DFT results

(011̄2) surface of α-AlF₃ at its pentacoordinate site, reaction Al(C2H5)* + F* + Zn(C2H5)2(g) → Al(C2H5)2* + ZnF(C2H5)(g) at a top Al atom (originally bonded to 5 F), 1.92 nm² surface cell
functional: RPBE//r2SCAN+rVV10
remark: not checked against measurements; a state may be metastable
reaction energy of the ligand's uptake: 1.83 eV

Co(0001) with an adatom, reaction Co(tfac)* + Htfac(g) → Co(tfac)2* + 0.5 H2(g) (tfac = trifluoroacetylacetonate) at the added Co atom (originally bonded to 3 Co), 1.31 nm² cell
functional: RPBE//r2SCAN+rVV10
remark: not checked against measurements; crowded by its periodic images
reaction energy of the ligand's uptake: 0.42 eV

(100) crystal face of the δ form of ZnCl₂, reaction Zn* + Cl* + CH4(g) → Zn(CH3)* + HCl(g) at a top Zn atom (originally bonded to 4 Cl), 1.82 nm² surface cell
functional: RPBE//r2SCAN+rVV10
remark: not checked against measurements; a state may be metastable
reaction energy of the ligand's uptake: 2.14 eV

amorphous AlOF, reaction Al* + F* + HI(g) → AlI* + HF(g) at a top Al atom (originally bonded to 4 F and 2 O), in a rebuilt form of the surface, 1.39 nm² cell
functional: rev-vdW-DF2//r2SCAN+rVV10
remark: not checked against measurements; one site of one small amorphous model
reaction energy of the ligand's uptake: 0.36 eV